First-principles data

Q: What does PET-OMat-S (machine-learned potential) give for Fe3In4 (space group C2/m, No. 12)?
A: The B0 is 77 GPa.

Task: estimate the DFT-PBEsol result for the (100) surface of FePt2Ga (space group I4/mmm) (7.8 Å film).
Answer: average nearest-neighbor distance 2.626 Å, film thickness (nucleus to nucleus) 6.223 Å and closest atom–atom distance 2.584 Å

Q: What does PET-OMAD-S (machine-learned potential) give for Hf substituting for Ti (site 1 of 2) in ZrTi2NbN4 (space group P4mm) (1 in 8)?
A: The substitutional energy is 0.0 eV.

Task: estimate the TM result for a neutral Zr-on-Ru antisite in Zr2RuZn3 (space group R-3m, No. 166) (24-atom cell, μi = μi(pure element)) (remark: doubtful: it includes the strain energy of another functional's geometry).
Answer: ΔEf 1.0 eV